Compound, Symmetry, System, Method, Remark, Arrhenius activation energy of the a-axis net-transport diffusion coefficient (not the tracer one) of Re at 300 °C [eV], "Base-10 logarithm of the net-transport diffusion coefficient of rhenium along [100], as distinct from its tracer value, in cm²/s at 100 °C", "Base-10 logarithm of the net-transport diffusion coefficient of rhenium along [100], as distinct from its tracer value, in cm²/s at 300 °C", "Base-10 logarithm of the net-transport diffusion coefficient of rhenium along [100], as distinct from its tracer value, in cm²/s at 400 °C"
Al₆Re, Cmcm, Re excess of 0.2 at.%, PBEsol + transition-state theory with r2SCAN vibrations, the same calculation in r2SCAN missed its lab check on diffusion in compounds; a lower path may exist, 2.32, -34.0, -23.0, -20.0